* FeTaF6 (space group Fm-3m), -2% uniaxial strain along [001]: r²SCAN mean atomic volume 16.2 Å3/atom
* MgAg3 (space group P63/mmc): LAK calculated band gap 0.00 eV